Cs3AuGe4 (cesium gold germanide) (#59), uniaxial [010] strain of -1.5%, laterally clamped by r²SCAN -> theoretical smallest direct gap 1.192 eV